Ru3CuAl4 in P4/mmm, #123, neutral point defect O_i, 32 atoms/cell by DFT-PBEsol -> density of states N(E) averaged over approximately EF ± 0.4 eV 0.427 states/eV per atom
NiRh2S4 in I41/amd, #141 by r²SCAN+rVV10 -> density of states N(E) averaged over approximately EF ± 0.4 eV 0.594 states/eV per atom